First-principles data

[PET-OMat-S (machine-learned potential)] FeCo2Al3 (space group I4/mmm): elastic constant C44 = 139.4 GPa, Poisson's ratio (Hill average) = 0.226, longitudinal speed of sound in a polycrystal = 7.395 km/s, transverse speed of sound in a polycrystal = 4.402 km/s, elastic Debye temperature = 640.3 K
[PET-OMat-S (machine-learned potential)] LaRuVSi2 (space group I-4m2): elastic constant C44 = 0.62 GPa, Poisson's ratio (Hill average) = 0.441, longitudinal speed of sound in a polycrystal = 4.604 km/s, transverse speed of sound in a polycrystal = 1.501 km/s, elastic Debye temperature = 193.9 K
[MACE-MPA-0 (machine-learned potential)] PtCo2Ge4 (space group R-3m): elastic constant C44 = 74.82 GPa, Poisson's ratio (Hill average) = 0.356, longitudinal speed of sound in a polycrystal = 4.752 km/s, transverse speed of sound in a polycrystal = 2.247 km/s, elastic Debye temperature = 303.0 K
[SevenNet-l3i5+D3(BJ) (machine-learned potential)] MgAg2F12 (space group P-4m2) (remark: doubtful: it relaxed to a cell whose proportions differ from the given one's by over 8%): elastic constant C44 = 1.32 GPa, Poisson's ratio (Hill average) = 0.364